Computed values

Q: What does optB88-vdW//rev-vdW-DF2 give for N(CH3)2-precovered (3.7 nm⁻²), Si-terminated Mo3Si(110) with adsorbed SiH3Cl (1.35 nm² cell) (remark: the same calculation in rev-vdW-DF2 missed its lab check on clean surfaces; an adsorbed state may be short-lived; the search may have missed a lower arrangement of the layer)?
A: The chemisorption or physisorption energy (negative if bound) is -1.21 eV and the weakening of adsorption relative to the clean surface (positive if weaker) is 0.23 eV.

Q: What does detailed balance with unit sticking on RPBE//rev-vdW-DF2 give for the cyclic adsorbate cyclo[CH2CH2CH2CHCH] on an Ir(100) slab (remark: the same calculation in rev-vdW-DF2 missed its lab check on binding energies)?
A: The log10 k_des (s⁻¹) at 200 °C is 12.2, the log10 k_des (s⁻¹) at 300 °C is 13.2 and the log10 k_des (s⁻¹) at 400 °C is 13.8.

Task: estimate the r2SCAN+rVV10 result for the reaction PH3(g) + Cl* → PH2* + HCl(g) (exchange with a surface group; the molecule's H atom bonds to the surface group's Cl atom, and the rest of the molecule stays on the surface) at a surface Ga atom on otherwise clean 2×2-reconstructed GaAs(111)A (a neighbouring As bears H, 1.66 nm² cell) (remark: not checked against measurements).
Answer: adsorption energy before reaction, E(adsorbed) − E(separated) -0.73 eV, reaction energy after desorption of the gaseous product, relative to the separated reactants 1.20 eV, reaction energy excluding product desorption (separated reactants to adsorbed products) 0.77 eV and energy of desorption of the gaseous product 0.43 eV

Q: What does r2SCAN+rVV10 give for the reaction N-H* + AlH3(NMe3) → N-AlH2(NMe3)* + H2 (first ligand exchange) on NH2/H-terminated AlN(10-10) (one NH2 per surface Al, one H per surface N) (0.93 nm² cell) (remark: this method missed its lab check on barriers; a higher saddle may lie on the way; a lower path may exist; other bonds change too)?
A: The reverse barrier from the adsorbed products is 1.89 eV.

Q: What does r2SCAN+rVV10 give for a shorted capacitor of wurtzite Al0.67Sc0.33N (0001) on Mo(110) and under Al(111) (8 cation planes thick, ordered alloy with zigzag chains of the rarer cation, bcc Mo and fcc Al strained to fit the film, abrupt single-domain model, polarized toward the top interface, planes counted from the interface that the polarization points away from) (remark: not checked against measurements)?
A: The layer-resolved out-of-plane cation–anion polar shift (cation layer 7) is 0.50 Å and the layer-resolved out-of-plane cation–anion polar shift (cation layer 8) is 0.54 Å.

Q: What does HSE06 on r2SCAN+rVV10 geometries give for 6L WS2 with layer sequence AbA–BcB–AbA–CaC–AbA–BcB (bottom to top) (sites lettered from the bottom, anions in capitals) (remark: not checked against measurements)?
A: The projected weight of the highest-energy valence band state on layer 6 from the bottom is 3 %, the E_CBM(K) − E_vac (top side) is -3.899 eV, the layer 1 character of the conduction-band minimum (bottom layer = 1) is 0.00 %, the layer 2 character of the conduction-band minimum (bottom layer = 1) is 0.00 %, the layer 3 character of the conduction-band minimum (bottom layer = 1) is 0.00 % and the layer 4 character of the conduction-band minimum (bottom layer = 1) is 100 %.

Q: What does RPBE//rev-vdW-DF2 give for the surface step Al(CH3)3(ads) → Al(CH3)2(ads) + CH3(ads) on Al/Rh-terminated RhAl(110) with a preadsorbed CH2CHCH2 coverage of 3.0 nm⁻² (1.01 nm² cell) (remark: the barrier may be too high, as the path starts above the reactants' lowest state; the saddle has no imaginary mode on a rigid slab; the layer rearranges into a higher form than its reference, and a lower one may exist; the reactant is unbound in this method, so this means little)?
A: The forward activation barrier from the adsorbed reactant is 0.82 eV.

Q: What does r2SCAN+rVV10 give for anatase-type TiO2 with Ti-site co-doping by 1 Y and 1 P per 16 formula units (lowest arrangement found, stress-free, space group Pm) (remark: not checked against measurements)?
A: The theoretical band gap E_g is 2.51 eV.

Q: What does HSE06 on r2SCAN geometries give for a Ga atom (bonded to 5 O; 2.92 Å from the defect) at interstitial H (charge -1; as a hydroxyl; nearest metals Ga at 2.3 Å, Ga at 2.5 Å, Ga at 2.5 Å, Ga at 2.9 Å and In at 3.3 Å) in amorphous In-Ga-Zn-O (In:Ga:Zn = 1:4:1) (remark: such values missed their lab check; a learned potential made the glass; metals trap two of the electrons, and in HSE06 such forms are almost never as stable as charge +1; includes a lasting rearrangement of the glass)?
A: The C_Q (e²qQ/h) of ⁷¹Ga is -20.6 MHz.

Q: What does r²SCAN give for an O atom (bonded to 3 Ga; 3.38 Å from the defect) at an O vacancy (charge 0; the missing O was bonded to 3 Ga; nearest metals Ga at 1.6 Å, Ga at 1.7 Å, Ga at 2.4 Å, Zn at 3.0 Å and Zn at 3.4 Å) in amorphous Ga-Zn-O with Ga:Zn = 1:1 (remark: such values missed their lab check; a learned potential made the glass)?
A: The C_Q (e²qQ/h) of ¹⁷O is 5.23 MHz and the asymmetry parameter of the nuclear quadrupole interaction is 0.47.

Q: What does G0W0@ωB97X-D3(BJ)//ωB97X-D3(BJ) give for gaseous CH2(SiCl3)2 (name: bis(trichlorosilyl)methane)?
A: The ionisation energy of occupied level 7, counted from the highest, degenerate levels grouped is 14.9 eV, the ionisation energy of occupied level 8, counted from the highest, degenerate levels grouped is 15.4 eV, the ionisation energy of occupied level 9, counted from the highest, degenerate levels grouped is 16.1 eV, the ionisation energy of occupied level 10, counted from the highest, degenerate levels grouped is 17.6 eV and the ionisation energy of occupied level 11, counted from the highest, degenerate levels grouped is 18.0 eV.

Task: estimate the rev-vdW-DF2 result for the band of the Ge-H stretch of GeH bonded to three Si (one mode per cell) at the reacting site after the step SnH4(g) → SnH3* + H* (at neighbouring atoms of two dimers in one row (bare Ge and bare Ge)) on clean 2×1-reconstructed Si(001) surface (2.4 nm² cell) (remark: the product may have lower forms).
Answer: harmonic wavenumber 1956 1/cm

Q: What does B3LYP-D4/C-PCM with no outer waters give for [Cd(C4H4O6)(OH)(H2O)2]− in water (distorted octahedral, singlet, ligand bound by 2 alcohol OH and 1 carboxyl O, protonated at coordinated alcohol O ×2; ligand, in any protonation state: L-tartrate)?
A: The maximum harmonic vibrational wavenumber is 3831 1/cm.

Q: What does HISS give for a pair made of antisite Ga on the Zn sublattice and a missing Zn atom (GaZn–VZn) in indium gallium zinc oxide (InGaZnO4) (P2/m, #10) (with its cations ordered, net spin 1 μB at charge +2 and 0 μB at charge +1) (remark: one charge is never the lowest (negative U); such values missed their lab check)?
A: The relaxation energy in charge state +2, from the equilibrium geometry of charge state +1 is 1.57 eV, the mean number of phonons emitted (Huang–Rhys factor) on relaxing in charge state +2 from the charge +1 geometry is 42, the accepting-mode phonon energy ħΩ for charge state +2, along the +2/+1 configuration coordinate is 34 meV, the relaxation energy in charge state +1, from the equilibrium geometry of charge state +2 is 1.71 eV, the mean number of phonons emitted (Huang–Rhys factor) on relaxing in charge state +1 from the charge +2 geometry is 42 and the accepting-mode phonon energy ħΩ for charge state +1, along the +2/+1 configuration coordinate is 37 meV.

Q: What does G0W0@ωB97X-D3(BJ)//ωB97X-D3(BJ) give for gaseous YPhCl2 (name: dichloro(phenyl)yttrium) (remark: not checked against measurements)?
A: The ionisation energy of occupied level 13, counted from the highest, degenerate levels grouped is 16.0 eV, the ionisation energy of occupied level 14, counted from the highest, degenerate levels grouped is 17.6 eV, the ionisation energy of occupied level 15, counted from the highest, degenerate levels grouped is 19.6 eV, the ionisation energy of occupied level 16, counted from the highest, degenerate levels grouped is 20.1 eV, the ionisation energy of occupied level 17, counted from the highest, degenerate levels grouped is 23.6 eV and the ionisation energy of occupied level 18, counted from the highest, degenerate levels grouped is 23.8 eV.

Task: estimate the ωB97M-V//r2SCAN+rVV10 result for the reaction Ga* + Cl* + H2(g) → GaH* + HCl(g) at a top Ga atom (originally bonded to 3 N and 2 Cl) on (0001) surface of GaN with an Cl : top-Ga ratio of 3 : 4 (1.05 nm² cell) (remark: not checked against measurements; the polar slab has an unscreened field).
Answer: ΔE_rxn for the ligand-uptake step 0.88 eV

Task: estimate the HSE06 + one-dimensional multiphonon theory result for C on O's site next to a vacancy of O in β-Ga2O3 (C2/m) (on the O site with 3 Ga neighbours at a mean 1.91 Å and the O site with 4 Ga neighbours at a mean 2.01 Å, net spin 1 μB at charge -1 and 0 μB at charge -2, in a metastable form at charge -2) (remark: one charge is never the lowest (negative U); such values missed their lab check badly, and real capture can be far faster).
Answer: electron trapping cross-section at 300 K, direct multiphonon mechanism, trap charge -1 before capture 4e-17 cm², electron trapping cross-section at 150 K, direct multiphonon mechanism, trap charge -1 before capture 1.5e-18 cm², electron trapping cross-section at 450 K, direct multiphonon mechanism, trap charge -1 before capture 1.8e-16 cm², C_n (300 K, direct multiphonon capture, defect charge q = -1 before capture) 9.1e-10 cm³/s and activation energy of the electron capture cross-section near 300 K, charge state -1 0.11 eV

Task: estimate the ωB97M-V//ωB97X-D3(BJ) result for the gas-phase dissociation S(OtBu)2⁺ → S(OtBu) + OtBu⁺ (rearranged) (remark: not checked against measurements).
Answer: 0 K dissociation energy 1.17 eV

Task: estimate the LDA on r2SCAN+rVV10 geometries result for a polar o-phase (Pca21) ZrO2 (101) film with 8 layers of metal ions and vacuum on both sides (polar axis c, with 1 × (OH⁻ added on the positive face and H⁺ added on the negative face) per 37 Å² cell) (remark: not checked against measurements; the bare film is only metastable).
Answer: E_ads per charge pair put on the faces of the bare film by taking up H2O (negative if favourable) -3.314 eV

Task: estimate the r²SCAN result for surface V_Si on PdSi(001) (MnP prototype, Si termination) (ideal cut, lowest-energy termination) (remark: not checked against measurements; its lowest form is 2 × Si vacancy plus Si adatom; a lower path may exist; a lower form of the defect may exist; may depend on the cell's size; may not be converged with the cell's size; this ideal face wouldn't be stable in equilibrium).
Answer: Vineyard frequency prefactor, hop along [010] 74 THz and TS imaginary frequency, magnitude, [010] direction 3.6 THz

Q: What does r2SCAN+rVV10 give for the reaction Si(SiH3)4(g) + H* → Si(SiH3)3* + SiH4(g) (exchange with a surface group; the two bonds swap partners) at a surface Ge atom on H-passivated Ge(111) (1.25 nm² cell)?
A: The change in zero-point energy from the separated reactants to the separated products is -0.03 eV.

Task: estimate the HSE06 result for C_i near the Al2O3/4H-SiC(0001) interface (0.7 Å into the amorphous Al2O3 from interface 1, the Si face, (0001), of 4H-SiC against Al2O3, bonded to 1 C + 3 Si at charge +2, bonded to 4 Si at charge -2, Fermi level at the VBM of 4H-SiC, against graphite) (remark: one site in one model; includes a wider rearrangement of the stack; the defect moves or rebonds away from this site; not converged with the cell's size; not checked against measurements).
Answer: formation energy for a defect charge of -1 6.91 eV and formation energy for a defect charge of -2 7.91 eV

Task: estimate the B2GP-PLYP-D3(BJ)//ωB97X-D3(BJ) result for H⁻ production by DEA to gas-phase SeH(NiPr2) with Se(NiPr2) as the neutral fragment (remark: not checked against measurements).
Answer: 0 K thermochemical threshold energy 1.96 eV

Task: estimate the RPBE//rev-vdW-DF2 result for H2 adsorbed on the (211) face of rhodium with an existing adlayer of 2.2 EtCp/nm² (1.78 nm² cell) (remark: the same calculation in rev-vdW-DF2 missed its lab check on clean surfaces; it may split as it lands; the search may have missed a lower arrangement of the layer; the clean surface's cell may differ in width; it binds differently on the clean surface).
Answer: weakening of adsorption relative to the clean surface (positive if weaker) 0.46 eV

Q: What does HSE06 ΔSCF give for an In atom (bonded to 4 O at 2.10 to 2.12 Å and 1 N at 2.13 Å; bonded to the added N; 0.1 Å into the amorphous InGaZnO4 from the interface) at an O vacancy with added N (charge -1; 1.7 Å into the amorphous SiO2 from the interface) in a stack of amorphous InGaZnO4 with an amorphous SiO2 overlayer (model #2) (remark: atoms' shifts narrowly missed their lab check; one small model of the interface)?
A: The In 3d BE shift vs. the same atom without the defect is -0.41 eV.

Q: What does HSE06-D3//r2SCAN+rVV10 give for OH adsorption on the bare tetragonal-phase SrTiO3(001) slab, SrO termination (coverage 0.83 per nm², intact) (remark: not checked against measurements; the real surface's reconstruction is left out)?
A: The E_slab+ads − E_slab − E_ads,free is -1.62 eV.

Task: estimate the PBEsol ΔSCF on r2SCAN+rVV10 geometries result for a C atom (in CHO2; bonded to H and 2 O) of reacted HCOOH (split into CHO2 (on La) and H (on O)) on hexagonal La2O3(0001) hydroxylated to 10.0 OH groups/nm² (coverage 0.83 per nm²) (remark: its lab check passed, but had no case like this; one of several forms of this termination; the surface is metastable, as it has a lower form; other products may be lower; a little less sure, as it converged slowly).
Answer: C 1s core-level binding energy (CLBE, from the surface's pre-adsorption vacuum level, aligned to one measured peak) 291.88 eV

Q: What does ωB97M-V/C-PCM//B3LYP-D4 give for the reaction HOCl + Si(SiH3)4 → HCl + Si(SiH3)3(OSiH3) in aqueous solution (undissociated molecules at 1 mol/L in pure water, no explicit solvent) (remark: checked against only a few measurements)?
A: The Gibbs free energy of reaction at 25 °C is -384.9 kJ mol⁻¹.

Q: What does r2SCAN+rVV10 give for Co substituting for Ti at the coincidence interface of C54 TiSi2(001) with two sheets of graphene (one solute atom per 0.59 nm², matched at 1:4 surface cells, rotated by 0.1°, graphene strained by -2.8% and -3.4%, with a the shortest axis and c the longest) (remark: not checked against measurements; an idealized interface, with no sites tried inside the graphene)?
A: The energy change on moving the solute from a substitutional site in bulk TiSi2 to the most stable segregation site is -1.19 eV.

Q: What does r2SCAN on r2SCAN+rVV10 geometries give for the reaction Si-Si + HBr → Si-Br + H-Si of one molecule with one Si-Si bond in hydrogenated amorphous silicon-carbon alloy (a-SiC:H) with 42 at.% H (model composition Si40C44H60) (at one 2.31 Å bond picked as typical, with the attacked Si bonded to 1 H, 2 C and 1 Si, and the leaving Si to 2 C and 2 Si at angles of 103°, 113° and 114° to the bond) (remark: barely checked against measurements; the glass is a bond-switching model; other bonds change too; probably about 0.2 eV too low, to judge by coupled cluster on molecules; the highest of 2 saddles)?
A: The TS energy (relative to the isolated molecule and bare glass) is 2.09 eV and the transition-state energy above the molecule's lowest state beside the bond is 1.39 eV.

Task: estimate the ωB97X-D3(BJ) result for the gas-phase ligand exchange PtH2(MeCp)(CH3) + SiH4 → PtH3(MeCp) + SiH3CH3.
Answer: reacting Pt-C bond length in reactant 1 2.06 Å, Mayer bond order of the reacting Pt-C bond in the first reactant 0.91, Hirshfeld stockholder charge of the first reactant's platinum atom 0.34 e, r(Si-H) for the reacting bond of reactant 2 1.48 Å, Mayer bond order of the reacting Si-H bond in the second reactant 0.96 and Si Hirshfeld charge (reactant 2) 0.29 e

Q: What does RPBE on r2SCAN geometries give for vacancy-mediated migration of Si in iridium dioxide (IrO2) (P4_2/mnm, #136) (on Ir's site, paired with a vacancy of Ir, rich limits set by the pure elements or spontaneous vacancies, ignoring other compounds) (remark: the same calculation in r2SCAN missed its lab check; diffusion in real samples may be far faster)?
A: The diffusion activation energy at the equilibrium vacancy concentration under Ir-rich conditions is 5.85 eV and the diffusion activation energy at the equilibrium vacancy concentration under O-rich conditions is 4.02 eV.